DFT results

With PBEsol ΔSCF on r2SCAN+rVV10 geometries, we obtain for an N atom (in FN; bonded to F, and to Si and Ge of the surface) of reacted NF3 (split into FN (on Ge and Si), F (on Si) and F (on Ge)) on clean Si<sub>0.5</sub>Ge<sub>0.5</sub>(100)-p(2×2) with buckled dimers (adsorption density 0.82 nm⁻²) (remark: one random arrangement of the alloy; other products may be lower; less sure, as electrons probably drifted into a level that the hole pulls down) a core-level N 1s binding energy (from the vacuum level of the adsorbate-free surface, calibrated to one measured line) of 403.75 eV.
Calculations on an N atom (bonded to H and 2 C, and to Al of the surface) of intact adsorbed HNMe2 on Al<sub>2</sub>O<sub>3</sub> (amorphous, bare surface) (adsorption density 0.90 nm⁻²) with r2SCAN ΔSCF on r2SCAN+rVV10 geometries (remark: one small patch, and a learned potential made the glass) yield a core-level N 1s binding energy (from the vacuum level of the adsorbate-free surface, calibrated to one measured line) of 406.83 eV.
With PBEsol ΔSCF on r2SCAN+rVV10 geometries, we obtain for an N atom (in C9H17N2O3Ti; bonded to 2 C and Ti; one of 2 alike) of the adsorbed product of the step O-Ti(C5H5)(NMe2)2* + O3 → O-Ti(NMe2)2(C5H5O3)* (earlier: TiCp(NMe2)3 binds at O-H and loses NMe2 as HNMe2) on (101)-oriented α-cristobalite SiO<sub>2</sub> with a single-silanol surface concentration of 4.9 × 10¹⁴ cm⁻² (adsorption density 0.61 nm⁻²) (remark: its lab check passed, but had no case like this; the product may have lower forms) a core-level N 1s binding energy (from the vacuum level of the adsorbate-free surface, calibrated to one measured line) of 403.88 eV.
With PBEsol ΔSCF on r2SCAN+rVV10 geometries, we obtain for an N atom (in C7H12NOZr; bonded to 2 C and Zr, and to Ga of the surface) of the adsorbed product of the step O-Zr(C5H5)(NMe2)2* + H2O → O-Zr(C5H5)(NMe2)(OH)* + HNMe2 (earlier: ZrCp(NMe2)3 binds at O-H and loses NMe2 as HNMe2) on a-InGaZnO<sub>4</sub> (6.9 OH/nm²) (adsorption density 0.86 nm⁻²) (remark: its lab check passed, but had no case like this; one small patch, and a learned potential made the glass; the surface is metastable, as it has a lower form; the product may have lower forms) a core-level N 1s binding energy (from the vacuum level of the adsorbate-free surface, calibrated to one measured line) of 403.48 eV.
With PBEsol ΔSCF on r2SCAN+rVV10 geometries, we obtain for an N atom (in C6H18N3Si; bonded to 2 C and Si) of reacted SiH(NMe2)3 (split into C6H18N3Si (on Ta) and H (on Ta)) on bare Ta(110) (coverage 0.81 per nm²) (remark: its lab check passed, but had no case like this; other products may be lower) a core-level N 1s binding energy (from the Fermi level, calibrated to one measured line) of 398.64 eV.
With PBEsol ΔSCF on r2SCAN+rVV10 geometries, we obtain for an N atom (in C9H24N3Zr; bonded to 2 C and Zr; one of 2 alike) of reacted Zr(NEtMe)4 (split into C9H24N3Zr (on Mo and O) and C3H8N (on Mo)) on Mo(110)-(2×1) with 0.5 ML of O in threefold hollow sites (adsorption density 0.55 nm⁻²) (remark: its lab check passed, but had no case like this; other products may be lower) a core-level N 1s binding energy (from the Fermi level, calibrated to one measured line) of 397.75 eV.
Calculations on a surface N atom (bonded to H and Si, and to B of the adsorbate; donating an H bond to N; level with the adsorbate-free surface's top heavy atom) beside the adsorbed product of the step N-BCl2* + N2H4 → N-BCl(NHNH2)* + HCl (earlier: BCl3 binds at N-H and loses Cl as HCl) on β-Si<sub>3</sub>N<sub>4</sub>(0001) surface with 6.0 NH<sub>2</sub> and 6.0 NH groups per nm² (adsorption density 0.67 nm⁻²) with r2SCAN ΔSCF on r2SCAN+rVV10 geometries (remark: its lab check passed, but had no case like this; the product may have lower forms) yield a core-level N 1s binding energy (from the vacuum level of the adsorbate-free surface, calibrated to one measured line) of 401.57 eV, a core-level N 1s binding-energy shift (relative to the substrate's own line) of 1.15 eV, an initial-state part of the N 1s shift (relative to the substrate's own line) of 0.63 eV and a final-state (screening) part of the N 1s shift (relative to the substrate's own line) of 0.52 eV.
With r2SCAN ΔSCF on r2SCAN+rVV10 geometries, we obtain for an N atom (bonded to H and 2 C; donating an H bond to O) of intact adsorbed pyrrole on bare (101) surface of anatase TiO<sub>2</sub> (adsorption density 0.86 nm⁻²) a core-level N 1s binding energy (from the vacuum level of the adsorbate-free surface, calibrated to one measured line) of 405.43 eV.